First-principles data

HSE06 predicts that the (Ge_{Al}–Ca_{Al}) defect complex in AlN (charge +1, spin 1/2, about C1 symmetry, nucleus: Al with 4 N at 1.86 to 1.90 Å, 1.9 Å from the atom with the most spin, the higher in isotropic coupling's size of 2 such) (remark: the isotropic part lacks core polarization) has a principal ²⁷Al hyperfine coupling of smallest magnitude of -25.9 MHz, an intermediate-magnitude principal component of A(²⁷Al) of -28.0 MHz and a principal ²⁷Al hyperfine coupling of largest magnitude of -28.9 MHz.
HSE06 predicts that the (Mg_{Al}–Mg_{Al}) defect complex in theta-Al2O3 (charge 0, spin 1, on the Al site with 6 O at a mean 1.93 Å and the Al site with 6 O at a mean 1.93 Å, about Ci symmetry, nucleus: Al with 4 O at 1.73 to 1.82 Å, 1.82 Å from the atom with the most spin, mean of 2 alike) (remark: the isotropic part lacks core polarization) has a principal ²⁷Al hyperfine coupling of smallest magnitude of -9.96 MHz, an intermediate-magnitude principal component of A(²⁷Al) of -12.1 MHz and a principal ²⁷Al hyperfine coupling of largest magnitude of -12.2 MHz.